First-principles data

hexagonal Ti₂Ge in P6₃/mmc, No. 194, neutral titanium vacancy (V_Ti) | r2SCAN meta-GGA | total magnetic moment difference (cell with one vacancy minus perfect cell) 0.19 Bohr magnetons
rhombohedral ScZr₂N₂ in R3̄m, No. 166, neutral nitrogen vacancy (V_N) | r2SCAN meta-GGA | total magnetic moment difference (cell with one vacancy minus perfect cell) -1.4 Bohr magnetons
cubic KBa₃Sr₄Ir₄Ta₄O₂₄ in P4̄3m, No. 215, neutral oxygen vacancy (V_O) | r2SCAN meta-GGA | total magnetic moment difference (cell with one vacancy minus perfect cell) 1.12 Bohr magnetons
cubic Ti₂FeCo₃Sn₂ in Pn3̄m, No. 224, neutral iron vacancy (V_Fe) | r2SCAN meta-GGA | total magnetic moment difference (cell with one vacancy minus perfect cell) -1.48 Bohr magnetons
orthorhombic Hf₃SiN in Cmcm, No. 63, neutral nitrogen vacancy (V_N) | r2SCAN meta-GGA | total magnetic moment difference (cell with one vacancy minus perfect cell) 0.00 Bohr magnetons
orthorhombic Zr₂BN in Cmcm, No. 63, neutral nitrogen vacancy (V_N) | r2SCAN meta-GGA | total magnetic moment difference (cell with one vacancy minus perfect cell) 0.00 Bohr magnetons
MgNiO2 in P4/mmm, neutral O vacancy | r2SCAN+U | total magnetic moment difference (cell with one vacancy minus perfect cell) 0.00 Bohr magnetons
tetragonal NiCr₇N₈ in P4/mmm, No. 123, neutral nitrogen vacancy (V_N) | r2SCAN meta-GGA | total magnetic moment difference (cell with one vacancy minus perfect cell) -1.67 Bohr magnetons
PbSm2ZrO7 in P2/c, neutral O vacancy | r2SCAN meta-GGA (remark: 4f moments left out) | total magnetic moment difference (cell with one vacancy minus perfect cell) 0.00 Bohr magnetons
monoclinic Ag₆BiO₈(CO₃) in Cc, No. 9, neutral oxygen vacancy (V_O) | r2SCAN+rVV10 | total magnetic moment difference (cell with one vacancy minus perfect cell) -1.54 Bohr magnetons
cubic Mn₂Pd₆B in Fm3̄m, No. 225, neutral manganese vacancy (V_Mn) | r2SCAN meta-GGA | total magnetic moment difference (cell with one vacancy minus perfect cell) -5.64 Bohr magnetons
Sr10Sb2Te7 in R-3m, neutral Te vacancy | r2SCAN+rVV10 | total magnetic moment difference (cell with one vacancy minus perfect cell) 0.00 Bohr magnetons